Simulation summary

DFT-r2SCAN gives an O vacancy with added N near the interface of amorphous La2O3 on amorphous SiO2 (1.8 Å into the amorphous La2O3 from interface 1) (remark: one site in one model; the passivant doesn't stay bonded at the defect; includes a wider rearrangement of the stack; an unsure charge correction; its depth differs with its charge; the same calculation in HSE06 missed its lab check) a +4/+1 trap level above the valence band edge of amorphous La2O3 of 1.46 eV.